First-principles data

compound	system	functional	remark	quadrupole coupling C_Q of ¹⁷O [MHz]
amorphous-phase InGaZnO₄	O atom (bonded to 1 Ga and 2 Zn; 2.68 Å from the defect) at an O vacancy holding two H (charge 0; as two H on metals; the missing O was bonded to 1 Ga and 2 Zn; nearest metals Zn at 1.5 Å, Zn at 2.7 Å, Zn at 2.8 Å, Zn at 3.5 Å and Ga at 3.5 Å)	HSE06 on r²SCAN geometries	such values missed their lab check; a learned potential made the glass; the structure isn't a minimum in HSE06; includes a lasting rearrangement of the glass	-4.26